Calculated properties

O vacancy with 2 N in place of 2 O beside it near the interface of amorphous HfO2 on monolayer WS2, 1.1 Å from interface 1 on the amorphous HfO$_2$ side | HISS (remark: one site in one model; a metastable level in HSE06; involves a charge at which two N have bonded as N2 or its anion; a nearby site is lower; a lower state of another sort isn't counted; includes a wider rearrangement of the stack; the same calculation in HSE06 missed its lab check) | ε(+3/+2) − E$_{VBM}$ (monolayer WS$_2$): 1.46 eV